Computed values

crystal & space group & case & method & result \\
\hline
SnSiGe2 & P3m1 & at 6 GPa & MS2 & density of electronic states g(E) within roughly 0.2 eV on either side of the Fermi level 0.064 states/eV per atom \\
TaNi2B2 & I4/mmm & on the lattice of HfNi2B2 & DFT (PBEsol) & density of electronic states g(E) within roughly 0.2 eV on either side of the Fermi level 0.625 states/eV per atom; intraband plasma frequency ω$_{p}$ (isotropic average) 5.197 eV; in-plane Drude plasma frequency 4.130 eV; Drude plasma energy ħω_p along the c axis 6.848 eV; bulk resistivity × MFP, directional mean 8.960 10⁻¹⁶ Ω m²; basal-plane ρλ 13.24 10⁻¹⁶ Ω m² \\
V$_{3}$Mo$_{3}$Sb$_{2}$ & R32, rhombohedral & - & DFT (PBEsol) & density of electronic states g(E) within roughly 0.2 eV on either side of the Fermi level 0.632 states/eV per atom; isotropic shear modulus μ (Hill approximation) 110.5 GPa; aggregate Young's modulus Y (VRH) 283.5 GPa; second-order elastic constant C$_{11}$ 362.1 GPa; second-order elastic constant C$_{12}$ 144.3 GPa; second-order elastic constant C$_{13}$ 149.8 GPa \\
MgYIr2Ga2 & P-3m1 & +2% biaxial strain in the (0001) plane & DFT (PBEsol) & density of electronic states g(E) within roughly 0.2 eV on either side of the Fermi level 0.309 states/eV per atom; energy relative to the unstrained structure 11.25 meV atom⁻¹; ⟨σ$_{∥}$⟩ (tension positive) 5.260 GPa \\